DFT results

Mo5Ni6Al (Immm) | r2SCAN meta-GGA | lowest zone-centre optic mode frequency (negative when imaginary) 104.8 cm⁻¹
MoZr5N5 (C2/m) | PET-OMAD-S (machine-learned potential) | lowest zone-centre optic mode frequency (negative when imaginary) -86.48 cm⁻¹
Sb2Se2S (R3m) | rev-vdW-DF2 | lowest zone-centre optic mode frequency (negative when imaginary) 52.89 cm⁻¹
ZrV2SiC4 (P3m1) | MACE-MPA-0 (machine-learned potential) | lowest zone-centre optic mode frequency (negative when imaginary) 81.05 cm⁻¹
AgCd2AlSe4 (I-42m) | DFT (PBEsol) | lowest zone-centre optic mode frequency (negative when imaginary) 33.16 cm⁻¹
K2CaHfSe4 (P2/m) | PET-MAD-S 1.6 (machine-learned potential) | lowest zone-centre optic mode frequency (negative when imaginary) 55.44 cm⁻¹
Sr4BiBr5 (C2/m) | DFT (PBEsol) | lowest zone-centre optic mode frequency (negative when imaginary) 26.18 cm⁻¹
KHgTe (C2/m) | MACE-MPA-0 (machine-learned potential) | lowest zone-centre optic mode frequency (negative when imaginary) 33.38 cm⁻¹
Co2Ag (I4/mmm) | DFT (PBEsol) | lowest zone-centre optic mode frequency (negative when imaginary) 123.7 cm⁻¹
ScGaO3 (R-3) | DFT (PBEsol) | lowest zone-centre optic mode frequency (negative when imaginary) 173.0 cm⁻¹ | average high-frequency dielectric constant 4.560 | static refractive index n(0) averaged over directions 2.135 | signed birefringence (nε − nω) -0.178
Ga2Ti2O7 (C2/m) | SevenNet-l3i5 (machine-learned potential) | lowest zone-centre optic mode frequency (negative when imaginary) -107.2 cm⁻¹
FeIrMnGa (F-43m) | DFT (PBEsol) | lowest zone-centre optic mode frequency (negative when imaginary) 168.8 cm⁻¹
ZrTi2SnS8 (C2/m) | GFN1-xTB (tight binding) | lowest zone-centre optic mode frequency (negative when imaginary) -70.95 cm⁻¹
Ta3Ti4 (I4/mmm) | r2SCAN meta-GGA (remark: doubtful: it relaxed to a cell whose proportions differ from the given one's by over 8%) | lowest zone-centre optic mode frequency (negative when imaginary) 54.87 cm⁻¹
TiMnGaC (P-6m2) | MACE-MPA-0 (machine-learned potential) | lowest zone-centre optic mode frequency (negative when imaginary) 82.03 cm⁻¹
MnFe2Si3 (Cmmm) | HSE06 hybrid DFT (remark: doubtful) | lowest zone-centre optic mode frequency (negative when imaginary) 199.3 cm⁻¹